Computed values

Task: estimate the result of a collision-limit estimate on r2SCAN-D4//PBE0-D3(BJ) with Lindemann falloff for the gas-phase reaction CH3CH2NH2 → C2H5 + NH2 (remark: not checked against measurements).
Answer: log10 of the upper limit to the rate constant in s⁻¹ at 300 °C in 100 Pa of N2 -10.7